DFT results

Ag4Br3Cl (Pm-3m), neutral Cl interstitial, 32-atom cell; r2SCAN; calculated largest gap near E<sub>F</sub> 1.389 eV; calculated gap between the highest occupied and lowest unoccupied levels 0.000 eV
HfMo (Cmmm), (010) surface, 14.7 Å film; optB86b-vdW; DOS near E<sub>F</sub> (about ±0.2 eV) 1.072 states/eV per atom
NiCoSi<sub>4</sub>, (100) slab, film thickness ~8 Å, {110}-oriented with respect to the parent cubic axes, Ir in place of the outermost Co; PBEsol; calculated electronic band gap 0.0 eV
ZnCdSSe (Pm); Stillinger-Weber (force field); formation energy referenced to the R3m phases of Zn<sub>2</sub>SSe and Cd<sub>2</sub>SSe 16.29 meV per atom
PdCo (P4/mmm, tetragonal); PBEsol; DOS near E<sub>F</sub> (about ±0.4 eV) 1.221 states/eV per atom; spin polarization near E<sub>F</sub> -73.40 %; maximum atom-resolved spin moment 1.858 μB; direction-averaged Drude plasma frequency 6.750 eV; in-plane Drude plasma frequency 6.755 eV; intraband plasma frequency ω<sub>p</sub> (E ∥ c) 6.739 eV; vs lab value: PdCo (phase not stated): ordered moment 1.97 μB (for Co, neutron diffraction)
AgAu<sub>5</sub> (C2/m, monoclinic), (100) surface, 7.2 Å thick; MACE-MPA-0 (machine-learned potential); surface energy 0.6 J m-2
MnCrAs<sub>2</sub>, (010) slab, thickness t ≈ 12 Å (ordered-cell indices), V substitution at the outermost Cr sites; PBEsol (remark: doubtful); maximum atom-resolved spin moment 1.814 μB
GaAl<sub>3</sub>Sb<sub>2</sub>As<sub>2</sub> (Cmm2, orthorhombic); PBE; harmonic mean of the directional hole effective masses 0.148 m0
Cs<sub>2</sub>SiCl<sub>2</sub>F<sub>4</sub> (I4/mmm, tetragonal); SevenNet-l3i5 (machine-learned potential) (remark: doubtful: it relaxed to a cell whose proportions differ from the given one's by over 8%); bulk modulus K 11 GPa
NiHI (P6<sub>3</sub>/mmc, hexagonal); vdW-DF; average volume per atom 20 Å^3/atom
cubic spinel In<sub>2</sub>ZnS<sub>4</sub>, neutral Zn on the In site, 28-atom host supercell, chemical potentials taken from the elemental phases; MACE-MPA-0 (machine-learned potential); formation energy E<sub>f</sub> 0.7 eV
Heusler Co<sub>2</sub>MnGe, neutral Ge vacancy, 32-atom host supercell, chemical potentials taken from the elemental phases; PBE; formation energy E<sub>f</sub> 3.4 eV
AgYSb<sub>2</sub> (P4/nmm, tetragonal), (100) surface, 8.6 Å thick; PBEsol; surface energy 1.0 J m-2
Ba3SrS4 (Pm-3m), Rb substituting for Sr, 1 in 4; PET-MAD-S 1.6 (machine-learned potential); energy of substitution 2.1 eV
MAX-phase GaMo<sub>2</sub>C, neutral Mo vacancy, 32-atom host supercell, chemical potentials taken from the elemental phases; LDA (remark: doubtful: it includes the strain energy of another functional's geometry); formation energy E<sub>f</sub> 1.7 eV
AlN, neutral N vacancy, in-plane strain: -0.5% biaxial, plane: (0001), cell size: 36 atoms, μ_N at the N-rich limit; PBEsol (remark: doubtful); formation energy E<sub>f</sub> 6.1 eV
In<sub>2</sub>YN<sub>3</sub> (Immm, orthorhombic); PBE; a-axis lattice constant 3.384 Å; length of lattice vector b 4.858 Å; lattice constant c 9.960 Å; crystal density 7.314 g/cc; average distance from each atom to its closest neighbor 2.352 Å; shortest interatomic distance 2.333 Å
Al<sub>2</sub>NiRu (P4/mmm, tetragonal), (110) surface, 10.5 Å thick; r2SCAN; surface energy 2.2 J m-2
Ta<sub>2</sub>LiS<sub>4</sub>, neutral Ta vacancy in a sheet, 28 atoms per supercell; PBEsol; DOS near E<sub>F</sub> (about ±0.4 eV) 0.341 states/eV per atom
Co<sub>3</sub>IrRu (I4mm, tetragonal), (110) surface, 3.7 Å thick; MACE-MPA-0 (machine-learned potential); surface energy 2.6 J m-2
orthorhombic PdSi; r2SCAN; DOS near E<sub>F</sub> (about ±0.4 eV) 0.256 states/eV per atom
GeSi<sub>2</sub>C<sub>2</sub>Sn (P3m1, trigonal), (11-20) surface, 6.9 Å thick; PET-OMat-S (machine-learned potential); surface energy 0.9 J m-2
AlCoFeV (F-43m, cubic); PBE+rVV10L; net magnetic moment μ 0.2 μ_B/atom
Cd<sub>2</sub>SSe (P3m1, trigonal), (11-20) surface, 4.2 Å thick; HSE06@PBE; calculated direct gap E<sub>g</sub>,dir 3.123 eV
beta-Si<sub>3</sub>N<sub>4</sub>, (0001) surface, 7.3 Å thick; PBE; electron affinity χ 4.0 eV; vs lab value: Si3N4 (amorphous): electron affinity 2 eV
CrSr<sub>3</sub>N<sub>3</sub> (P6<sub>3</sub>/m, hexagonal); r2SCAN; DOS near E<sub>F</sub> (about ±0.4 eV) 0.235 states/eV per atom
TiGe<sub>2</sub>, (010) slab, ca. 11 Å thick, outermost germanium exchanged for aluminum; PBE; workfunction 4.4 eV
Sr<sub>2</sub>Cs<sub>5</sub>Sb<sub>3</sub> (I4/mmm, tetragonal); PBEsol; elastic stiffness coefficient c<sub>13</sub> 9.39 GPa; elastic stiffness coefficient c<sub>33</sub> 24.61 GPa; elastic stiffness coefficient c<sub>44</sub> 8.12 GPa; Hill-averaged Poisson ratio 0.262; aggregate compressional wave velocity V<sub>P</sub> 2.523 km/s; polycrystalline shear wave velocity 1.433 km/s
LiBe<sub>2</sub> (Fd-3m, cubic), neutral Li vacancy, 48 atoms per supercell; PBE+D4; DOS near E<sub>F</sub> (about ±0.4 eV) 0.273 states/eV per atom
Zr<sub>2</sub>Hf<sub>3</sub>N<sub>5</sub> (C2/m, monoclinic), O substitutional on N (site 3 of 3), doped with 6.67% oxygen; PBEsol; DOS near E<sub>F</sub> (about ±0.4 eV) 0.316 states/eV per atom
Sc3Ga2N5 (C2/m), (100) surface, 13.5 Å film; PBEsol; electron affinity χ 3.5 eV
IrCuAl4 (R-3m), (11-20) surface, 8.3 Å film; PBE; surface energy 1.4 J m-2